LDA run on cubic GaGe (gallium germanide) in F-43m, cubic finished: volume per atom = 22.7 Å3/atom
PBE run on tetragonal HfCr2CN2 in I4/mmm, tetragonal (remark: not the ground state) finished: total magnetic moment per atom = 0.83 μ_B/atom
PBEsol run on monoclinic Ba3CdF8 (barium cadmium fluoride) in Pm, monoclinic, uniaxial strain ∥ [100]: -1.2% finished: a-axis lattice constant = 6.534 angstrom, b = 3.988 angstrom, unit cell dimension c = 7.557 angstrom, ρ_calc = 5.714 g/cm^3, mean NN distance = 2.430 angstrom, shortest Ba–neighbor distance in the first coordination shell = 2.490 angstrom
PBEsol run on WMoS4 in P-6m2 (remark: doubtful: it includes the strain energy of another functional's geometry) finished: formation energy from the elements = -0.98 eV/atom